According to DFT (r2SCAN), rhombohedral Ti$_6$VO$_{12}$ (titanium vanadium oxide) (space group R$\bar{3}$) has a bulk modulus of 198 GPa.

According to DFT (r2SCAN), monoclinic La-Rh compound La$_7$Rh$_5$ (space group C2/m) has a bulk modulus of 59 GPa.

According to DFT (r2SCAN), trigonal Na$_2$SrO$_2$ (sodium strontium oxide) (space group P$\bar{3}$m1) has a bulk modulus of 69 GPa.

According to DFT (r2SCAN), cubic Gd-Rh compound GdRh (space group Pm$\bar{3}$m) has a bulk modulus of 109 GPa.

At the DFT (r2SCAN) level, tetragonal GeSiO$_4$ (space group I$\bar{4}$) shows a bulk modulus of 28 GPa.

According to r²SCAN+rVV10, Sr2PCl (space group R-3m) has a bulk modulus of 36 GPa.

At the DFT (r2SCAN) level, orthorhombic RaSi$_6$N$_8$ (space group Imm2) shows a bulk modulus of 174 GPa.

According to DFT (r2SCAN), hexagonal SrZnOTe (space group P6$_3$mc) has a bulk modulus of 52 GPa.